Computed values

gas-phase reaction CH2CHCHCCCH2 → CH2CHCCCCH + H2 by optB88-vdW//PBE0-D3(BJ) (remark: the same calculation in ωB97M-V missed its lab check on main-group barriers) -> transition-state enthalpy relative to reactants at 298 K, one step 315.0 kJ/mol
non-crystalline In–Ga–Zn oxide with [In]:[Ga]:[Zn] = 1:3:2, O atom (bonded to 2 Ga and 1 Zn at 1.82 to 1.99 Å), melt-quench model no. 5, without defects by HSE06 on r2SCAN geometries (remark: such values missed their lab check; a learned potential made the glass) -> ¹⁷O quadrupolar coupling constant C_Q 4.60 MHz